DFT results

formula, space group, system, theory, E_vac − E_F [eV]
Mg8AuAl2, Immm, "(001) surface, 21.4 Å film", BEEF-vdW, 4.0
tetragonal Ta5Rh4Pt, P4/mmm, "(110) slab, 6.0 Å slab", DFT-PBEsol, 4.5